| formula | space group | system | functional | remark | surface energy [J/m2] |
|---|---|---|---|---|---|
| Pt<sub>2</sub>AgGa<sub>2</sub> | P4/mbm | (101) surface, 10.5 Å film | DFT-PBEsol | - | 1.47 |
| Mg<sub>4</sub>La<sub>2</sub>IrRh | Amm2 | (010) surface, 8.3 Å film | DFT-PBEsol | - | 1.03 |
| cotunnite lead chloride | - | (001) surface, 14.9 Å film | DFT-PBEsol | - | 0.32 |
| Zr<sub>2</sub>Pt<sub>2</sub>GaBi | I-42d | (110) surface, 4.5 Å film | DFT-PBEsol | - | 1.61 |
| Sc<sub>4</sub>HfN<sub>4</sub> | R-3m | (10-11) surface, 5.5 Å film | HSE03 | doubtful: it includes the strain energy of another functional's geometry | 2.35 |
| Pb<sub>3</sub>CdS<sub>2</sub>Se<sub>2</sub> | R-3m | (10-10) surface, 3.6 Å film | N12 | doubtful: it includes the strain energy of another functional's geometry | 0.29 |
| Mg2InBi | Pmmn | (001) surface, 10.5 Å film | PET-OMAD-S (machine-learned potential) | - | 0.39 |
| Fe<sub>2</sub>Co<sub>2</sub>Ni | R3m | (11-20) surface, 6.2 Å film | HSE12s | doubtful: it includes the strain energy of another functional's geometry | 1.54 |
| BaAgBiTe<sub>3</sub> | P2<sub>1</sub>/m | (010) surface, 4.5 Å film | PET-OMat-S+D3(BJ) (machine-learned potential) | - | 0.49 |
| In<sub>2</sub>SnTeO<sub>8</sub> | Cmmm | (010) surface, 7.0 Å film | DFT-HSE06 | - | 0.44 |
| HfTaGe | I4/mmm | (100) surface, 7.7 Å film | SOGGA | doubtful: it includes the strain energy of another functional's geometry | 2.70 |
| sodium copper trifluoride | Pnma | (001) surface, 10.7 Å film | r2SCAN+D4 | doubtful: the cells may differ in a second way, such as a distortion that only some of them made, so their differences needn't come from the stated change | 0.50 |
| Ir2ZnAl | Fm-3m | (110) surface, 8.5 Å film | WC | doubtful: it includes the strain energy of another functional's geometry | 2.32 |
| NiCu<sub>4</sub> | I4/mmm | (101) surface, 7.4 Å film | HISS | doubtful: it includes the strain energy of another functional's geometry | 1.74 |
| BaPdCuGa2 | P4/nmm | (110) surface, 4.4 Å film | DFT (LDA) | doubtful: it includes the strain energy of another functional's geometry | 0.98 |
| LaInOSe2 | P4/nmm | (101) surface, 7.8 Å film | MACE-MPA-0 (machine-learned potential) | - | 0.46 |
| Ti<sub>4</sub>Ir<sub>2</sub>Co | R-3m | (0001) surface, 13.8 Å film | DFT-HSE06 | doubtful: it includes the strain energy of another functional's geometry | 1.53 |
| VRh2Ga | I4/mmm | (100) surface, 5.9 Å film | SOGGA | doubtful: it includes the strain energy of another functional's geometry | 2.65 |
| MgSc<sub>2</sub>Zn | P4/mmm | (110) surface, 4.7 Å film | HISS | doubtful: it includes the strain energy of another functional's geometry | 1.26 |
| tellurium | Pm-3m | (110) surface, 8.9 Å film | PET-MAD-S 1.6 (machine-learned potential) | - | 0.38 |
| Tl2ZnF4 | I4/mmm | (001) surface, 13.8 Å film | DFT-r2SCAN | - | 0.11 |
| TiRuSi | Pnma | (010) surface, 3.9 Å film | DFT-r2SCAN | - | 2.21 |
| CoPdNi4 | P3m1 | (11-20) surface, 7.6 Å film | EAM (force field) | - | 1.88 |
| Co<sub>3</sub>Pd<sub>3</sub>Ni | R3m | (11-20) surface, 5.2 Å film | PET-OMat-S (machine-learned potential) | - | 1.76 |
| TiTaB<sub>3</sub> | Cmcm | (001) surface, 7.7 Å film | HSE03 | doubtful: it includes the strain energy of another functional's geometry | 3.99 |
| BaAg2GaSn | P4/nmm | (100) surface, 4.7 Å film | vdW-DF3-opt2 | doubtful: it includes the strain energy of another functional's geometry | 0.75 |
| La2Sc2BiSb | I4mm | (100) surface, 6.8 Å film | AM05 | - | 1.08 |
| NiAu<sub>3</sub> | P4/mmm | (110) surface, 10.2 Å film | DFT-r2SCAN | - | 1.29 |
| BaCuTeO6 | P312 | (11-20) surface, 7.7 Å film | DFT-PBEsol | - | 0.91 |
| LuCuAs<sub>2</sub> | P4/nmm | (100) surface, 7.6 Å film | vdW-DF | doubtful: it includes the strain energy of another functional's geometry | 1.04 |
| In4SbTe3 | I4/mmm | (100) surface, 9.2 Å film | PET-OMAD-S (machine-learned potential) | - | 0.25 |
| ScZrN<sub>2</sub> | R-3m | (11-20) surface, 9.6 Å film | DFT-r2SCAN | - | 3.03 |